B2GP-PLYP-D3(BJ)//ωB97X-D3(BJ) gives the gas-phase DEA reaction GaBr<sub>3</sub> + e⁻ → GaBr<sub>2</sub>⁻ + Br (remark: not checked against measurements) a 0 K thermochemical limit for the reaction of 0.41 eV. DFT (r2SCAN) predicts that a Ga atom (bonded to 3 O; to 4 O without the defect; 1.74 Å from the defect) at an O vacancy (charge 0; the missing O was bonded to 2 In and 1 Ga; nearest metals In at 1.7 Å, Ga at 1.7 Å, In at 1.8 Å, Zn at 3.4 Å and In at 3.8 Å) in low-density a-InGaZnO<sub>4</sub> model with ρ = 4.75 g·cm⁻³ (remark: not checked against measurements; a learned potential made the glass; with the core hole its sign may differ) has an initial-state Ga 1s binding energy relative to the average for gallium in the defect-free film of 0.54 eV and an initial-state ΔBE(Ga 1s) vs. the same atom without the defect of 0.78 eV.